Calculated properties

According to PBEsol on HSE06 geometries, the Mg–Nb complex (MgZr–NbZr) in monoclinic ZrO2 (charge -2, spin 1/2, about C1 symmetry, nucleus: O with 1 Nb at 2.01 Å and 2 Zr at 2.09 to 2.14 Å, 2.01 Å from the atom with the most spin) (remark: the sign means little, as η is near 1) has an e²qQ/h for ¹⁷O of -1.26 MHz.
According to r2SCAN on HSE06 geometries, the Sc–Si complex (ScHf–SiHf) in ferroelectric orthorhombic HfO2 (charge -2, spin 1/2, about C1 symmetry, nucleus: O with 3 Hf at 2.08 to 2.14 Å, 2.65 Å from the atom with the most spin) (remark: the electron may be partly the host's own) has an e²qQ/h for ¹⁷O of -1.31 MHz and a ∫(ρ↑ − ρ↓) dV over the atom's Voronoi cell of 0.048 electrons.
According to r2SCAN on HSE06 geometries, the Ga–H complex (Ga_Al–H_i) in theta-Al2O3 (charge 0, spin 1/2, on the Al site with 4 O at a mean 1.77 Å, about C1 symmetry, nucleus: O with 2 Al at 1.75 to 1.82 Å and 1 Ga at 1.83 Å, 2.52 Å from the atom with the most spin) (remark: this charge is never the stable one) has an e²qQ/h for ¹⁷O of 4.45 MHz and a ∫(ρ↑ − ρ↓) dV over the atom's Voronoi cell of 0.048 electrons.
At the r2SCAN on HSE06 geometries level, a Sc dopant on a Mg site (ScMg) in B1 MgO (charge 0, spin 1/2, about D4h symmetry, nucleus: O with 6 Mg at 2.09 to 2.11 Å, 4.71 Å from the atom with the most spin, mean of 8 alike) (remark: a mean over unlike nuclei or directions; another electronic state than HSE06's; not a gapped ground state in this method) shows an e²qQ/h for ¹⁷O of 0.11 MHz and a ∫(ρ↑ − ρ↓) dV over the atom's Voronoi cell of 0.001 electrons.